Computed values

A surface Si atom (bonded to 3 Si, and to C of the adsorbate; 1.9 Å below the adsorbate-free surface's top heavy atom) beside reacted GaEt3 (split into C4H10ClGa (with Cl from the slab, with no bond to the surface) and C2H5 (on Si)) on Si(100)-(2×1), with one Cl on each dimer atom (coverage 0.85 per nm²) was studied in r2SCAN on r2SCAN+rVV10 geometries (remark: other products may be lower), where its ground-state Bader charge of Si equals 0.90 e and its net Bader charge of the core-ionized silicon atom, core-hole charge included equals -0.69 e.
The V(Si) defect in α-quartz silicon dioxide [P3₂21] (charge -4, atom: Si with 4 O at 1.54 to 1.67 Å, 3.0 Å from the defect) was studied in r2SCAN, where its ground-state Bader charge of Si equals 3.17 e and its shift in the QTAIM atomic charge of Si from its value in the defect-free crystal equals -0.06 e.